{"formula": "monoclinic MoTlK2F6", "sg": "P2_1/c", "xc": "hybrid DFT (HSE06)", "calculated minimum direct energy gap [eV]": 3.81}
{"formula": "monoclinic Pd2Ni2TiHf2As4", "sg": "Pm", "xc": "DFT (r2SCAN)", "plasma energy ħω_p [eV]": 1.06, "RMS Fermi velocity [×10⁵ m/s]": 2.31, "product of resistivity and mean free path [×10⁻¹⁶ Ω m²]": 112, "min. plasma freq. [eV]": 0.83, "maximum plasma frequency [eV]": 1.17, "figure of merit ρλ along the optimal transport axis [×10⁻¹⁶ Ω m²]": 93.5}
{"formula": "tetragonal BiSc2O", "sg": "P4/nmm", "xc": "DFT (r2SCAN)", "closest Sc–O contact distance [angstrom]": 2.17, "closest Sc–Bi contact distance [angstrom]": 2.99}
{"formula": "monoclinic Mg2Te2O7", "sg": "Cm", "xc": "r2SCAN shifted to the HSE06 gap", "RI (long-wavelength limit)": 1.87, "electronic part of the relative permittivity (εel)": 3.49, "refractive index at 589 nm": 1.91, "Δn(λ → ∞)": 0.124, "birefringence value (Δn) at λ = 589 nm": 0.139, "constringence": 32}
{"formula": "ZrNi4In", "sg": "F-43m", "xc": "DFT (r2SCAN)", "rigidity modulus [GPa]": 74.1, "Young's modulus [GPa]": 195, "ν": 0.32, "density ρ [g/cm³]": 9.06, "bulk modulus (K) [GPa]": 180, "elastic anisotropy index Aᵁ": 0.29}
{"formula": "BaEu6H2Si3B6O26", "sg": "P6mm", "xc": "DFT (r2SCAN)", "oxygen 2p occupation number per atom": 4.9, "DOS-weighted average of E − E_VBM over occupied O 2p states [eV]": -2.78}
{"formula": "Rb2TiCl4F2", "sg": "C2/m", "xc": "r2SCAN+rVV10", "magnitude of the Ti quadrupole coupling constant [MHz]": 53.5, "maximum titanium nuclear quadrupole resonance (NQR) frequency [MHz]": 11.5, "electric field gradient (EFG) Vzz at fluorine nuclei [×10²¹ V/m²]": 3.02, "asymmetry parameter η of the F EFG tensor": 0.17}
{"formula": "FeOTe", "sg": "Pmma", "xc": "r2SCAN+rVV10", "Fermi-level DOS projected onto Fe 3d orbitals (per eV per Fe atom)": 1.32, "Fermi-level DOS projected onto O 2p orbitals (per eV per O atom)": 0.093, "Fermi-level DOS projected onto Te 5s orbitals (per eV per Te atom)": 0.023, "Fermi-level DOS projected onto Te 5p orbitals (per eV per Te atom)": 0.22}
{"formula": "trigonal Ag2CaSrSb2", "sg": "P-3m1", "xc": "r2SCAN+rVV10", "bulk modulus (K) [GPa]": 46.5}
{"formula": "tetragonal NiVLaP2", "sg": "I-4m2", "xc": "DFT (r2SCAN)", "cell volume per atom [Å3/atom]": 17}
{"formula": "monoclinic CuEr2B4O10", "sg": "P2_1/c", "xc": "r2SCAN+U", "closest B–O contact distance [angstrom]": 1.41, "closest Cu–O contact distance [angstrom]": 1.94, "closest Er–O contact distance [angstrom]": 2.19}
{"formula": "La6As3P2S", "sg": "C2/m", "xc": "r2SCAN+rVV10", "barycentre of the filled part of the As 4p band referenced to the Fermi energy [eV]": -2.18, "phosphorus 3p occupation number per atom": 3.9, "barycentre of the filled part of the P 3p band referenced to the Fermi energy [eV]": -2.29, "sulfur 3p occupation number per atom": 4.6, "barycentre of the filled part of the S 3p band referenced to the Fermi energy [eV]": -4.17}